* ferroelectric orthorhombic hafnium oxide, complex of a nitrogen-for-oxygen substitution and an oxygen vacancy defect (N_{O}–Vac_{O}), in the most stable geometry along its diffusion pathway: HSE06 (remark: a rival form or path lies close; not checked against measurements) lowest principal value of the elastic dipole (positive if it expands the crystal) (charge +1, Fermi level at the valence band top) -5.4 eV, middle principal value of the elastic dipole (positive if it expands the crystal) (charge +1, Fermi level at the valence band top) 3.4 eV, highest principal value of the elastic dipole (positive if it expands the crystal) (charge +1, Fermi level at the valence band top) 7.1 eV